* Pca21 HfO$_{2}$ with Se replacing 3.12% of the anions, fully relaxed Hf$_{32}$O$_{62}$Se$_{2}$ supercell: r2SCAN+rVV10 cell volume normalized per cation site 33.82 Å³, avg. polar displacement of anions vs. ideal fluorite lattice sites 0.335 Å
* polar orthorhombic (Pca21) HfO$_{2}$ with Mg on 6.25% of the cation sites and compensating vacancies on 3.12% of the O sites, in-plane cell vectors of the polar phase's (111) plane scaled by 0% biaxial strain, own orientation of lowest energy, one special quasi-random Hf$_{30}$Mg$_{2}$O$_{62}$ cell: r2SCAN+rVV10 cell volume normalized per cation site 33.08 Å³, average in-plane stress (positive = tensile, negative = compressive) 0.1 GPa
* polar orthorhombic (Pca21) Hf0.75Zr0.25O2 with Ge on 3.12% of the cation sites, stress-free, one quasi-random Hf23Zr8GeO64 cell, uniform polarization reversal with the polar and spacer layers swapping roles: r2SCAN+rVV10 (remark: another path to the same state is lower) transition-state volume per cation 35.23 Å³, calculated band gap E$_{g}$ (at the transition state) 4.82 eV
* polar orthorhombic (Pca21) ZrO2 with La on 12.5% of the cation sites and Mo on 6.25% of the cation sites, stress-free, one quasi-random Zr26La4Mo2O64 cell, uniform polarization reversal through the tetragonal structure: r2SCAN+rVV10 (remark: the tetragonal structure is distorted) transition-state volume per cation 35.77 Å³, calculated band gap E$_{g}$ (at the transition state) 2.27 eV
* polar orthorhombic (Pca21) HfO$_{2}$ with Mg on 3.12% of the cation sites and Nb on 6.25% of the cation sites, zero stress, single Hf$_{29}$Nb$_{2}$MgO$_{64}$ SQS cell, homogeneous polarization switching with polar and spacer layers interchanged: r2SCAN+rVV10 (remark: another path to the same state is lower) transition-state volume per cation 34.93 Å³, calculated band gap E$_{g}$ (at the transition state) 3.92 eV
* tetragonal (P42/nmc) HfO$_{2}$ co-doped with 6.25 at.% Mg and 6.25 at.% W (cation basis), zero external stress, random alloy modelled by one Hf$_{28}$Mg$_{2}$W$_{2}$O$_{64}$ SQS: r2SCAN+rVV10 (remark: the tetragonal cell is distorted, and is tetragonal only on average) cell volume normalized per cation site 33.23 Å³
* polar orthorhombic (Pca21) HfO2 with S on 1.56% of the anion sites, stress-free, Hf32O63S cell, uniform polarization reversal with oxygen crossing the cation planes, through Pbcm: r2SCAN+rVV10 transition-state volume per cation 32.65 Å³, calculated band gap E$_{g}$ (at the transition state) 4.14 eV
* polar orthorhombic (Pca21) HfO$_{2}$ with La on 12.5% of the cation sites and compensating vacancies on 3.12% of the O sites, (001) film, 0% biaxial strain, one Hf$_{28}$La$_{4}$O$_{62}$ SQS, lowest-barrier unconstrained switching path found, 32 f.u.: r2SCAN+rVV10 transition-state volume per cation 34.69 Å³, calculated band gap E$_{g}$ (at the transition state) 3.71 eV
* antipolar orthorhombic (Pbca) ZrO2 with Y on 3.12% of the cation sites, Gd on 3.12% of the cation sites and compensating vacancies on 1.56% of the O sites, stress-free, one quasi-random Zr30YGdO63 cell: r2SCAN+rVV10 cell volume normalized per cation site 34.04 Å³
* wurtzite AlN with 33.3% Y on the cation sublattice, film orientation (0001), biaxial strain +2%, one Al$_{32}$Y$_{16}$N$_{48}$ SQS, switching path: uniform, via layered hexagonal: r2SCAN+rVV10 transition-state volume per cation 23.91 Å³, axial ratio c/a of the saddle-point configuration 1.389, calculated band gap E$_{g}$ (at the transition state) 1.86 eV
* polar orthorhombic (Pca21) HfO2 with Y on 12.5% of the cation sites and compensating vacancies on 3.12% of the O sites, (111) film at -2% biaxial strain, one quasi-random Hf28Y4O62 cell, lowest unconstrained path found for polarization reversal in 32 formula units: r2SCAN+rVV10 transition-state volume per cation 32.96 Å³, calculated band gap E$_{g}$ (at the transition state) 3.83 eV
* non-polar orthorhombic (Pbcn) HfO2 with N on 3.12% of the anion sites and compensating vacancies on 1.56% of the O sites, clamped to the polar phase's (001) plane at -2% biaxial strain, in its own lowest orientation, Hf32O61N2 cell: r2SCAN+rVV10 cell volume normalized per cation site 35.98 Å³, average in-plane stress (positive = tensile, negative = compressive) -3.3 GPa
* antipolar Pbca phase of HfO$_{2}$ with Pr substituted on 6.25% of the cation sites and 1.56% of the O sites vacant for charge compensation, zero external stress, random alloy modelled by one Hf$_{30}$Pr$_{2}$O$_{63}$ SQS: r2SCAN+rVV10 cell volume normalized per cation site 33.59 Å³
* wz-AlN:Ca,Ti with 16.7% Ca and 16.7% Ti as percentages of all cation sites, film orientation (0001), biaxial strain -1%, one Al$_{32}$Ca$_{8}$Ti$_{8}$N$_{48}$ SQS, switching path: uniform, via layered hexagonal: r2SCAN+rVV10 transition-state volume per cation 20.60 Å³, axial ratio c/a of the saddle-point configuration 1.428, calculated band gap E$_{g}$ (at the transition state) 0.85 eV
* polar o-HfO$_{2}$ co-doped with cation-site Al (6.25%) and anion-site H (3.12%), zero external stress, random alloy modelled by one Hf$_{30}$Al$_{2}$O$_{62}$H$_{2}$ SQS: r2SCAN+rVV10 cell volume normalized per cation site 32.67 Å³, avg. polar displacement of anions vs. ideal fluorite lattice sites 0.259 Å
* wz-AlN:Zn,Ti with 16.7% Zn and 16.7% Ti as percentages of all cation sites, film orientation (0001), biaxial strain -2%, one Al$_{32}$Zn$_{8}$Ti$_{8}$N$_{48}$ SQS, switching path: uniform, via layered hexagonal: r2SCAN+rVV10 transition-state volume per cation 19.32 Å³, axial ratio c/a of the saddle-point configuration 1.497, calculated band gap E$_{g}$ (at the transition state) 0.84 eV
* ZrO$_{2}$ in the polar orthorhombic Pca2_1 phase, (101)-oriented layer strained biaxially by +3%, whole-crystal polarization flip by way of the tetragonal polymorph: r2SCAN+rVV10 (remark: the tetragonal structure is distorted) transition-state volume per cation 34.93 Å³, calculated band gap E$_{g}$ (at the transition state) 4.50 eV
* polar orthorhombic (Pca21) Hf$_{0.5}$Zr$_{0.5}$O$_{2}$ with La on 6.25% of the cation sites and Ta on 6.25% of the cation sites, (001) film with ε$_{xx}$ = ε$_{yy}$ = 0% in the film plane, one Hf$_{14}$Zr$_{14}$La$_{2}$Ta$_{2}$O$_{64}$ SQS supercell, homogeneous reversal via space group Pbcm, O atoms traversing the cation planes: r2SCAN+rVV10 transition-state volume per cation 33.47 Å³, calculated band gap E$_{g}$ (at the transition state) 4.12 eV
* wz-GaN:Ca,Si with 16.7% Ca and 16.7% Si as percentages of all cation sites, (0001) film, ε$_{xx}$ = ε$_{yy}$ = 0%, single SQS cell (Ga$_{32}$Ca$_{8}$Si$_{8}$N$_{48}$): r2SCAN+rVV10 cell volume normalized per cation site 23.56 Å³, c/a 1.610, mean wurtzite u value 0.3803, average in-plane stress (positive = tensile, negative = compressive) 0.0 GPa
* wz-AlN:Mg,Zr with 16.7% Mg and 16.7% Zr as percentages of all cation sites, film orientation (0001), biaxial strain -2%, one Al$_{32}$Mg$_{8}$Zr$_{8}$N$_{48}$ SQS, switching path: uniform, via layered hexagonal: r2SCAN+rVV10 transition-state volume per cation 20.41 Å³, axial ratio c/a of the saddle-point configuration 1.468, calculated band gap E$_{g}$ (at the transition state) 1.10 eV
* o-HfO$_{2}$ (Pca2_1) anion-codoped with N (1.56% of the anion sites) and H (1.56% of the anion sites), Hf$_{32}$O$_{62}$NH cell at zero stress, coherent polarization reversal via the tetragonal structure: r2SCAN+rVV10 transition-state volume per cation 33.09 Å³, calculated band gap E$_{g}$ (at the transition state) 4.69 eV
* polar o-phase (Pca21) Hf$_{0.5}$Zr$_{0.5}$O$_{2}$ containing uncompensated O vacancies at a site concentration of 1.56%, (111) epitaxial film, biaxial strain of +2%, alloy modelled by one Hf$_{16}$Zr$_{16}$O$_{63}$ SQS, spatially uniform switching via a tetragonal structure: r2SCAN+rVV10 transition-state volume per cation 34.02 Å³, calculated band gap E$_{g}$ (at the transition state) 1.73 eV
* polar orthorhombic (Pca21) ZrO$_{2}$ with Lu on 6.25% of the cation sites and compensating vacancies on 1.56% of the O sites, (001) epitaxial film, biaxial strain of 0%, alloy modelled by one Zr$_{30}$Lu$_{2}$O$_{63}$ SQS, spatially uniform switching via a tetragonal structure: r2SCAN+rVV10 transition-state volume per cation 34.16 Å³, calculated band gap E$_{g}$ (at the transition state) 4.14 eV
* polar orthorhombic (Pca21) HfO2 with Y on 12.5% of the cation sites and Mo on 6.25% of the cation sites, stress-free, one quasi-random Hf26Y4Mo2O64 cell, uniform polarization reversal through the tetragonal structure: r2SCAN+rVV10 transition-state volume per cation 34.10 Å³, calculated band gap E$_{g}$ (at the transition state) 2.21 eV
* polar orthorhombic (Pca21) ZrO2 with La on 3.12% of the cation sites, Sc on 3.12% of the cation sites and compensating vacancies on 1.56% of the O sites, stress-free, one quasi-random Zr30LaScO63 cell: r2SCAN+rVV10 cell volume normalized per cation site 34.13 Å³, avg. polar displacement of anions vs. ideal fluorite lattice sites 0.279 Å
* (Si, C)-codoped rock-salt Al$_{0.75}$Sc$_{0.25}$N with 2.08% of the cations replaced by Si and 2.08% of the anions by C, zero external stress, random alloy modelled by one Al$_{35}$Sc$_{12}$SiCN$_{47}$ SQS: r2SCAN+rVV10 cell volume normalized per cation site 18.15 Å³
* polar orthorhombic (Pca21) HfO2 with Y on 6.25% of the cation sites and Ta on 6.25% of the cation sites, (001) film at -2% biaxial strain, one quasi-random Hf28Y2Ta2O64 cell, lowest unconstrained path found for polarization reversal in 32 formula units: r2SCAN+rVV10 transition-state volume per cation 32.52 Å³, calculated band gap E$_{g}$ (at the transition state) 4.25 eV
* antipolar orthorhombic (Pbca) ZrO2 with Sc on 6.25% of the cation sites and V on 6.25% of the cation sites, stress-free, one quasi-random Zr28Sc2V2O64 cell: r2SCAN+rVV10 cell volume normalized per cation site 33.10 Å³
* polar orthorhombic (Pca21) ZrO$_{2}$ with Sc on 12.5% of the cation sites and compensating vacancies on 3.12% of the O sites, (111) epitaxial film, biaxial strain of 0%, alloy modelled by one Zr$_{28}$Sc$_{4}$O$_{62}$ SQS, spatially uniform switching via a tetragonal structure: r2SCAN+rVV10 (remark: the polar phase is strongly distorted) transition-state volume per cation 33.73 Å³, calculated band gap E$_{g}$ (at the transition state) 4.22 eV
* polar Pca2₁ phase of Hf$_{0.5}$Zr$_{0.5}$O$_{2}$ with 12.5 cat.% Ti, (111) film, ε$_{xx}$ = ε$_{yy}$ = -2%, single SQS cell (Hf$_{14}$Zr$_{14}$Ti$_{4}$O$_{64}$): r2SCAN+rVV10 cell volume normalized per cation site 32.11 Å³, avg. polar displacement of anions vs. ideal fluorite lattice sites 0.301 Å, average in-plane stress (positive = tensile, negative = compressive) -8.2 GPa
* polar orthorhombic (Pca21) Hf$_{0.25}$Zr$_{0.75}$O$_{2}$ with Sr on 6.25% of the cation sites and compensating vacancies on 3.12% of the O sites, zero external stress, random alloy modelled by one Zr$_{23}$Hf$_{7}$Sr$_{2}$O$_{62}$ SQS: r2SCAN+rVV10 cell volume normalized per cation site 34.22 Å³, avg. polar displacement of anions vs. ideal fluorite lattice sites 0.279 Å
* P21/c ZrO$_{2}$ with 6.25% of the cations replaced by Sn, in-plane cell vectors of the polar phase's (111) plane scaled by 0% biaxial strain, own orientation of lowest energy, one special quasi-random Zr$_{30}$Sn$_{2}$O$_{64}$ cell: r2SCAN+rVV10 (remark: the monoclinic phase is strongly distorted) cell volume normalized per cation site 35.57 Å³, average in-plane stress (positive = tensile, negative = compressive) 2.6 GPa